DFT results

Formula & Symmetry & System & Method & Remark & Result \\
\hline
monoclinic B2Li2Se5 & #15 & p-type transport & HSE06+SOC & - & highest power factor over relaxation time (with a coefficient of at least 100 microvolt per K, 300 K) 4.6 ×10¹⁰ W/(m K² s) \\
BaSr3Zr4O12 & Pm & - & r2SCAN & - & mean on site force constant (Ba) 126 N/m; mean on site force constant (Sr) 94 N/m; mean on site force constant (Zr) 350 N/m; mean on site force constant (O) 162 N/m \\
In2Ge2O7 & Fd-3m & at 300 K & r2SCAN & - & cubic forces at classical thermal displacements percent of harmonic 12; four phonon percent of heat carrying phonons scattering 16; tunnelling percent of conductivity 35 \\
monoclinic CuO4PTl & #15 & T = 300 K & r2SCAN & - & median free path (heat carriers) 2.9 nm; median speed (heat carriers) 1.5 km/s; median lifetime (heat carriers) 3.2 ps \\
orthorhombic AsAuTe & #29 & - & r2SCAN and r2SCAN+rVV10 & - & electronic permittivity 19.2; ionic permittivity 1.03; refractive index 4.38; birefringence 1.493; reflectance below the gap 0.395; electronic polarisability 16.0 Å³ per formula unit \\
monoclinic CuGaSTe & #9 & - & r2SCAN & signs depend on the cell's orientation & piezoelectric stress coefficient (e11) -0.15 C/m²; piezoelectric stress coefficient (e12) -0.03 C/m²; piezoelectric stress coefficient (e13) -0.06 C/m²; piezoelectric stress coefficient (e15) 0.05 C/m²; piezoelectric stress coefficient (e24) -0.06 C/m²; piezoelectric stress coefficient (e26) 0.04 C/m² \\
monoclinic FeS8Ti4 & #12 & 2p core orbital of iron, reference: LaFePO, in space group 129 & r2SCAN & - & binding energy from the Fermi level 706.92 eV; binding energy shift 0.12 eV; initial state part of the shift 0.66 eV; screening part of the shift -0.54 eV \\
monoclinic InSe2 & #12 & - & r2SCAN+SOC & The undoped crystal's own electrons and holes change the coefficient by 10 μV/K or more up to 10¹⁸ per cm³ at 600 K and up to 10¹⁹ at 900 K, and the second set's often at heavier doping and lower temperature too. Those values, of which some even have their sign reversed, hang on the gap, and on giving electrons and holes the same relaxation time. r2SCAN usually makes a gap too narrow. HSE06 gives these bands a gap of 0.87 eV & undoped Seebeck coefficient (third, 300 K) -649 μV/K; undoped Seebeck coefficient (third, 600 K) -380 μV/K; undoped Seebeck coefficient (third, 900 K) -291 μV/K \\
SnHPO4 & P21/c & - & r2SCAN+rVV10 & - & isochoric specific heat at 298 K 0.497 J/(g K) \\
goethite (FeO(OH)) & Pnma & at 300 K & r2SCAN+U & - & median speed (heat carriers along the best direction) 3.1 km/s; median lifetime (heat carriers along the best direction) 5.9 ps \\
Mg3WN4 & Pmn21 & - & r2SCAN & - & rms displacement along one axis at 298 K (Mg) 0.076 Å; rms displacement along one axis at 298 K (W) 0.056 Å; rms displacement along one axis at 298 K (N) 0.074 Å \\
BaAl2Ti2O8 & P-3 & at 300 K & r2SCAN & - & lattice thermal conductivity within one 100 nm grain (a) 3.6 W/(m K); lattice thermal conductivity within one 100 nm grain (b) 3.6 W/(m K); lattice thermal conductivity within one 100 nm grain (c) 1.8 W/(m K) \\
rhombohedral Cu3S3SeV & #160 & - & r2SCAN & signs depend on the cell's orientation & second-harmonic coefficient (d31) -5.75 pm/V; second-harmonic coefficient (d22) -3.11 pm/V; second-harmonic coefficient (d33) -0.49 pm/V \\
orthorhombic Sb2Sr2Zn & #36 & - & r2SCAN+rVV10 & - & polar well depth upper bound 46.3 meV/atom; non-polar reference's energy above the crystal 46.3 meV/atom \\
tetragonal KLiS & #129 & - & r2SCAN & without LO-TO splitting & highest zone-center phonon frequency 408 cm⁻¹ \\
orthorhombic Be2N3P & #36 & T = 300 K & r2SCAN & - & frequency below which heat is carried (50%) 206 cm-1; frequency below which heat is carried (90%) 461 cm-1 \\
trigonal I6SnTh & #163 & - & r2SCAN and r2SCAN+rVV10 & - & static dielectric constant 18.4 \\
hexagonal Ge3Sc5 & #193 & - & r2SCAN & - & electron phonon coupling lambda 0.22; three lowest branches share of lambda 13 %; superconducting temperature 0.00 K; superconducting temperature anisotropic 0.00 K; Sommerfeld coefficient with phonon enhancement 13 mJ/(K² mol of formula units); states of both spins at Fermi level 0.58 per eV per atom \\
monoclinic O4Sb2Sr & #12 & electron carriers & HSE06+SOC & - & highest power factor over relaxation time (300 K) 10 ×10¹⁰ W/(m K² s); highest power factor over relaxation time (600 K) 30 ×10¹⁰ W/(m K² s); highest power factor over relaxation time (900 K) 47 ×10¹⁰ W/(m K² s) \\
tetragonal Pd23Pt6Sb & #139 & - & r2SCAN & - & states at Fermi level with spin-orbit coupling 1.39 per eV per atom \\
Fe2P-type GePd2 & - & - & r2SCAN+SOC & The undoped crystal's own electrons and holes change the coefficient by 10 μV/K or more up to 10²¹ per cm³ at 300 K, up to 10²¹ at 600 K and up to 10²¹ at 900 K, and the second set's often at heavier doping and lower temperature too. Those values hang on the overlap, and on giving electrons and holes the same relaxation time. HSE06 gives these bands no gap & undoped conductivity over relaxation time (a, 300 K) 410 ×10¹⁸ per Ω m s; undoped conductivity over relaxation time (a, 600 K) 410 ×10¹⁸ per Ω m s; undoped conductivity over relaxation time (a, 900 K) 410 ×10¹⁸ per Ω m s; undoped conductivity over relaxation time (c, 300 K) 590 ×10¹⁸ per Ω m s; undoped conductivity over relaxation time (c, 600 K) 590 ×10¹⁸ per Ω m s; undoped conductivity over relaxation time (c, 900 K) 580 ×10¹⁸ per Ω m s \\
In2Te3 & I41md & holes & r2SCAN+SOC & - & Seebeck coefficient at 600 K (doping 1e+18 per cm³) 522 μV/K; Seebeck coefficient at 600 K (doping 1e+19 per cm³) 329 μV/K; Seebeck coefficient at 600 K (doping 1e+20 per cm³) 170 μV/K; Seebeck coefficient at 600 K (doping 1e+21 per cm³) 71 μV/K \\
pyrite-type platinum diantimonide & - & - & r2SCAN+SOC & The undoped crystal's own electrons and holes change the coefficient by 10 μV/K or more up to 10¹⁹ per cm³ at 300 K, up to 10²⁰ at 600 K and up to 10²⁰ at 900 K, and the second set's often at heavier doping and lower temperature too. Those values hang on the gap, and on giving electrons and holes the same relaxation time. HSE06 gives these bands a gap of 0.11 eV & undoped Seebeck coefficient (300 K) 51 μV/K; undoped Seebeck coefficient (600 K) 63 μV/K; undoped Seebeck coefficient (900 K) 45 μV/K \\
trigonal bismuth phosphate & - & - & r2SCAN & signs depend on the cell's orientation & ions' part of the Pockels coefficient (r11) -6.78 pm/V; ions' part of the Pockels coefficient (r41) -0.07 pm/V \\